Q: What does HSE06 ΔSCF on r²SCAN+rVV10 geometries give for a C atom (bonded to O and Cr, and to Si of the surface) of intact adsorbed Cr(CO)6 on bare Si(100), with buckled dimers (p(2×2)) (coverage 0.85 per nm²) (remark: not checked against measurements; less sure, as electrons probably drifted into a level that the hole pulls down)?
A: The XPS chemical shift of C 1s vs. C bonded to O and Cr in the free Cr(CO)6 molecule is -3.05 eV.

Q: What does rev-vdW-DF2 on r²SCAN+rVV10 geometries give for the reaction B-C + H2 → B-H + H-C of one molecule with one B-C bond in a-SiBCN containing 8 at.% H (Si28B24N54C8H10 cell) (at one 1.72 Å bond picked for a low transition state, with the attacked B bonded to 1 N and 2 C, and the leaving C to 4 B at angles of 87°, 109° and 119° to the bond) (remark: the same calculation in r2SCAN+rVV10 missed its lab check on reaction energies; the glass is a bond-switching model; this glass's gap and easiest reactions may be those of defects)?
A: The ΔE_rxn (vs. free molecule + empty glass, negative = favourable) is -0.67 eV.

Task: estimate the detailed balance with unit sticking on r²SCAN+rVV10//rev-vdW-DF2 result for Ni(CH2CHCH2)Cp adsorbed on Ni(111) (remark: the same calculation in rev-vdW-DF2 missed its lab check on binding energies).
Answer: log10 of the desorption rate constant in s⁻¹ at 200 °C 4.4, log10 of the desorption rate constant in s⁻¹ at 300 °C 6.5 and log10 of the desorption rate constant in s⁻¹ at 400 °C 8.0

Task: estimate the optB88-vdW//rev-vdW-DF2 result for Al(N(CH3)2)2(acac) adsorbed on Al/Co-terminated CoAl(110) (acac: acetylacetonate) (remark: the same calculation in rev-vdW-DF2 missed its lab check on binding energies).
Answer: harmonic free energy of adsorption at 10 Pa and 200 °C -0.80 eV, harmonic free energy of adsorption at 10 Pa and 300 °C -0.42 eV and harmonic free energy of adsorption at 10 Pa and 400 °C -0.05 eV

Q: What does ωB97M-V/SMD//B3LYP-D4 give for the rupture of the Y–O linkage of Y(OH)2(H2O)–OSi(OH)3 (a molecular model of yttrium silicate) on reaction with HCl in water (3 further explicit waters, etchant at 1 mol/L, its parts already together, a path on which the metal first binds the new group) (remark: this method missed its lab check; includes the metal's uptake of water; the metal may hold too few waters; forms with a further bridge, which can be much lower, were left out)?
A: The Gibbs energy change ΔG for forming the prereaction complex from the separated reactants at 25 °C is -112.4 kJ mol⁻¹, the ΔG of TS1 for Y-Cl bond formation at 25 °C with respect to the separate reactants is -100.5 kJ mol⁻¹, the Gibbs free energy change from the separated reactants to the bond-intact intermediate bearing a new non-water ligand on the metal center at 25 °C is -111.7 kJ mol⁻¹, the Gibbs free energy change ΔG on going from the separated reactants to the second TS (Y–O scission) at 25 °C is -73.1 kJ mol⁻¹ and the G_rel of the product complex (25 °C, reference: infinitely separated reactants) is -80.5 kJ mol⁻¹.

Task: estimate the optB88-vdW//r²SCAN+rVV10 result for the reaction O-H* + GeCl4 → O-GeCl3* + HCl on amorphous SiO2 surface bearing 4.1 OH groups per nm² (1.45 nm² cell) (remark: r2SCAN+rVV10 missed its lab check on barriers; a higher saddle may lie on the way; one patch of a glass that a learned potential made; the adsorbed and transition states count from slightly different forms of the surface; the slab has a lower form).
Answer: ΔE‡ (from the adsorbed state) 1.16 eV

Task: estimate the r²SCAN+rVV10 result for monoclinic HfO2, space group P21/c, doped with yttrium (6.25% of cation sites) and containing 1.56% compensating oxygen vacancies (clamped to the polar phase's (001) plane at -3% biaxial strain, in its own lowest orientation, one quasi-random Hf30Y2O63 cell).
Answer: Y effective coordination number 6.1, average bond distance of Y to its bonded neighbors 2.208 Å, Hf effective coordination number 6.5, average bond distance of Hf to its bonded neighbors 2.098 Å, O effective coordination number 3.4 and average bond distance of O to its bonded neighbors 2.102 Å

Task: estimate the TASK result for a Si dangling bond (backed by three Si, a centre of the Pb family) near the interface of SiO2 on (111) silicon (model 2) (1.1 Å into the Si from interface 2) (remark: one site in one model; the same calculation in HSE06 failed its lab check).
Answer: spacing of the (q/q−1) and (q+1/q) charge transition levels, U_eff = ε(q/q−1) − ε(q+1/q), at q = 0 0.92 eV

Q: What does a collision-limit estimate on PBE0-D3(BJ) give for the gas-phase reaction ZnH(SiH3) → Zn(SiH3) + H (remark: not checked against measurements)?
A: The log10 k_∞ (s⁻¹), upper bound, 200 °C is -16.6, the log10 k_∞ (s⁻¹), upper bound, 300 °C is -10.7 and the log10 k_∞ (s⁻¹), upper bound, 400 °C is -6.7.

Task: estimate the harmonic transition-state theory on optB88-vdW//rev-vdW-DF2 result for the reaction Al(N(CH3)2)(Me-amd)* → Al(N(CH3)2)* + Me-amd* on Al-terminated RuAl(100) (Me-amd: N,N'-dimethylacetamidinate) (remark: the same calculation in rev-vdW-DF2 missed its lab check on barriers).
Answer: log10(k_1/s⁻¹), forward step, T = 200 °C 9.8, log10(k_1/s⁻¹), forward step, T = 300 °C 10.5, log10(k_1/s⁻¹), forward step, T = 400 °C 11.0 and log10 of the reverse rate constant in s⁻¹ at 300 °C, per site at unit coverages 7.6

Q: What does ωB97M-V//ωB97X-D3(BJ) give for O atom loss from gas-phase HNO⁻ to give NH⁻ (remark: not checked against measurements)?
A: The dissociation energy at 0 K is 5.18 eV.

Task: estimate the r²SCAN+rVV10 result for the reaction Al (adatom) + Ga (top layer) → Al (top layer) + Ga (adatom) (incorporation of an adatom) on clean GaAs (110) facet (1.35 nm² cell) (remark: includes a rearrangement of the surface).
Answer: average distance from the Al adatom to its bonded host neighbors 2.74 Å and average Al–substrate bond length for Al incorporated in the top layer 2.54 Å